Crystal; System; Theory; Remark; Bond length O-Si [Å]; Bond length O-Hf (to the adsorbate) [Å]
α-cristobalite SiO2(101) surface with 4.9 single silanol groups per nm²; "surface O atom (bonded to Si, and to Hf of the adsorbate; 0.4 Å below the adsorbate-free surface's top heavy atom) beside the adsorbed product of the step O-Hf(C5H5)(NMe2)2* + H2O → O-Hf(C5H5)(NMe2)(OH)* + HNMe2 (earlier: HfCp(NMe2)3 binds at O-H and loses NMe2 as HNMe2), coverage 0.61 per nm²"; r²SCAN+rVV10; the product may have lower forms; 1.60; 1.98